Calculated properties

Crystal, Space group, Case, Theory, Energy to give off solid CuP2O6 [eV per formula unit of CuP₂O₆], Mass that the first step gives off as CuP2O6 [%]
Cu₃(PO₄)₂, "P1̄, no. 2", "species: CuP2O6, start: crystal", DFT-r2SCAN, 0.84, 58.2